Formula	Symmetry	Case	Functional	Average surface energy [J/m²]	Mean tensile surface stress averaged over in-plane directions [N/m]
Al1 Y5	P4/mmm	(100) slab, top layer Y2Al, then 3 Y and, on the other side, top layer 3 Y, then Y2Al	r2SCAN	1.16	0.9
Ca1 Cd1 Sn1	P-62m	(0001) slab, top layer Ca3Sn, then Cd3Sn2 and, on the other side, top layer Cd3Sn2, then Ca3Sn	r2SCAN	0.98	0.0